| Crystal | Case | Functional | Remark | Quadrupole coupling C_Q of ¹⁷O [MHz] |
|---|---|---|---|---|
| amorphous InGaZnO4 of low density (5.24 g/cm³) | O atom (bonded to 2 Ga and 1 Zn; 3.62 Å from the defect) at an O vacancy holding one H (charge +1; as H on metal; the missing O was bonded to 1 Ga and 2 Zn; nearest metals Ga at 1.9 Å, Zn at 2.1 Å, Zn at 2.2 Å, Zn at 3.0 Å and Ga at 3.0 Å) | LAK on r2SCAN geometries | such values missed their lab check; a learned potential made the glass; includes a lasting rearrangement of the glass | -3.89 |